Calculated properties

compound  space group  case  experimental value  method  remark  result
Ta2W3Mo2  C2/m, monoclinic  neutral antisite Mo on the W sublattice (MoW) (8-fold site), 28-site supercell  -  AM05  -  density of electronic states g(E) within roughly 0.4 eV on either side of the Fermi level 0.546 states/eV per atom
Hg3Zn4S7  I-4m2, tetragonal  neutral vacant Hg site (VHg) (site 1 of 2), 28-site supercell  -  HSE  doubtful: a hybrid seldom loses a moment, so this one has probably kept a false state from its start  computed max. energy gap near E_F 1.860 eV; computed occupied-unoccupied gap 0.000 eV; net μ_spin per cell 0.000 μ_B; maximum spin magnetic moment on a single atom 0.001 μ_B
SiO2  R-3, rhombohedral  Ga dopant on a Si site (GaSi), with 16.7% gallium  undoped SiO2 (amorphous, fused silica): band gap 9.0 eV (298 K)  GGA-PBEsol  -  computed max. energy gap near E_F 5.203 eV; computed occupied-unoccupied gap 0.000 eV
Ba3Al2Sn2  -  (100) film, around 11 angstroms thick, outermost aluminum swapped out for cadmium  -  GGA-PBEsol  -  WF 3.2 eV
Mn2Pt6Ni (001) surface  Fmmm, orthorhombic  thickness t = 5.8 Å  -  MACE-MPA-0 (machine-learned potential)  not the ground state  surface energy 1.9 J m⁻²
Ti2Mo3Si4  P21/c, monoclinic  -  -  r²SCAN  -  density of electronic states g(E) within roughly 0.4 eV on either side of the Fermi level 0.649 states/eV per atom
Zr2InN  Cmcm  (001) surface, 6.9 Å film  -  GGA-PBEsol  -  surface energy 1.4 J m⁻²
SrPdZnGe2  I-4m2, tetragonal  -  -  HISS  -  density of electronic states g(E) within roughly 0.4 eV on either side of the Fermi level 0.254 states/eV per atom
La2IrPt3Si4  P-4m2, tetragonal  neutral interstitial C (C_{i}), 40 atoms per supercell, pure elements as reference  -  r²SCAN+SOC  doubtful: it includes the strain energy of another functional's geometry  defect formation enthalpy ΔH_f 2.5 eV
RbCuMnS2  I-4m2, tetragonal  -  -  HSE  -  maximum spin magnetic moment on a single atom 4.407 μ_B
RbIn4I5  I4/m  -  -  GGA-PBEsol  -  direction-averaged hole mass m_h (harmonic mean) 0.453 m0; G_VRH 6.05 GPa; Young's modulus (Voigt–Reuss–Hill average) 16.17 GPa; C11 36.00 GPa; C12 9.74 GPa
Sb3AsSe8  Cm, monoclinic  -  -  rev-vdW-DF2  -  direction-averaged hole mass m_h (harmonic mean) 0.195 m0; alloy formation enthalpy from the C2/m parent compounds AsSe2 and SbSe2 6.652 meV/atom
In2Al3As4Sb  I-4m2  Te substituting for As (site 2 of 2), 1 in 12  -  r²SCAN  -  energy of substitution 1.2 eV
L12 TiAl3  -  Ta dopant on a Ti site (TaTi), 1 out of 8  -  GGA-PBEsol  -  density of electronic states g(E) within roughly 0.4 eV on either side of the Fermi level 0.562 states/eV per atom
In3PAs2  I-4m2, tetragonal  -  -  PET-MAD-S 1.6+D3(BJ) (machine-learned potential)  -  C44 35.47 GPa; VRH Poisson's ratio 0.315; Vickers hardness predicted by an empirical model 3.853 GPa; longitudinal sound speed in the polycrystalline material 4.197 km/s; shear sound speed (polycrystalline) 2.181 km/s; Debye temperature Θ_D from the average sound velocity 241.9 K
Mg3La3Pd2In  P-62m, hexagonal  -  -  GGA-PBEsol  -  density of electronic states g(E) within roughly 0.2 eV on either side of the Fermi level 0.630 states/eV per atom; G_VRH 24.87 GPa; Young's modulus (Voigt–Reuss–Hill average) 65.46 GPa; C11 80.83 GPa; C12 38.52 GPa; C13 51.13 GPa